First-principles data

rev-vdW-DF2//r²SCAN+rVV10 gives the reaction Hf(NMe2)4 → Hf(NMe2)3* + NMe2* (Hf(NMe2)4 = tetrakis(dimethylamido)hafnium) at a full inhibitor layer of iodoethane (bound by EtI → C2H5* + I*; 2.7 per nm²) on bare Cu(111) surface (1.48 nm² cell) (remark: not checked against measurements; an unconfirmed saddle; the inhibitors move aside, over an unknown barrier) a TS energy relative to separated reactants of 1.08 eV and a barrier height measured from the adsorbed state of 1.70 eV. detailed balance with unit sticking on rev-vdW-DF2 gives SiBr$_{4}$* on Si-terminated NbSi$_{2}$(10$\bar{1}$2) (remark: this method missed its lab check on binding energies) a log10(k$_{d}$/s⁻¹) for desorption at 200 °C of 11.8, a log10(k$_{d}$/s⁻¹) for desorption at 300 °C of 12.6 and a log10(k$_{d}$/s⁻¹) for desorption at 400 °C of 13.0. r²SCAN+rVV10 gives the etch step (*Si)SiF3 + HCl(g) → *SiH + SiClF3(g) (HCl breaking the last Si-Si back bond; once the site has reacted with 2 HF) on (111) surface of silicon with one H atop every top-layer Si atom (1.15 nm² cell) (remark: this method missed its lab check on barriers; a higher saddle may lie on the way; other bonds change too) a barrier height measured from the adsorbed state of 1.75 eV, a TS energy relative to separated reactants of 1.56 eV and a reverse reaction barrier with the products still adsorbed of 2.18 eV. ωB97M-V//ωB97X-D3(BJ) predicts that the gas-phase dissociative electron attachment e⁻ + LaCl2(NMe2) → LaCl2⁻ + NMe2 (remark: not checked against measurements) has a thermochemical onset at 0 K of 2.50 eV. ωB97M-V//ωB97X-D3(BJ) gives the gas-phase dissociation ReO2(OMe) → ReO(OMe) + O (remark: not checked against measurements) a bond dissociation energy at 0 K of 6.75 eV. r²SCAN-D4//ωB97X-D3(BJ) gives the gas-phase dissociative electron attachment e⁻ + WCl5(NCMe) → WCl4(NCMe)⁻ + Cl (NCMe: acetonitrile) (remark: not checked against measurements) a thermochemical onset at 0 K of 1.02 eV. optB88-vdW//rev-vdW-DF2 predicts that beta-ZrSi (Cmcm) has a ΔH$_{f}$(298 K), harmonic approximation of -0.866 eV per atom. HSE06 on r²SCAN geometries gives an In atom (neighbours O at 2.04, 2.05, 2.11, 2.20 and 2.36 Å; nearest metal Zn at 3.06 Å; 4.36 Å from the defect) at interstitial H (charge 0; as H on metal; nearest metals Zn at 1.8 Å, In at 2.1 Å, In at 2.7 Å, Ga at 3.2 Å and In at 3.5 Å) in a-InGaZnO$_{4}$ obtained at a quenching rate of 270 K ps⁻¹ (remark: a learned potential made the glass; the structure isn't a minimum in HSE06; this form is never the stable one in HSE06) an integrated s spin density within the atom's PAW sphere of -0.001 electrons, a l = 1 projected spin population in the atom's PAW augmentation sphere of 0.000 electrons and a d contribution to the atomic spin moment inside the PAW sphere of 0.000 electrons.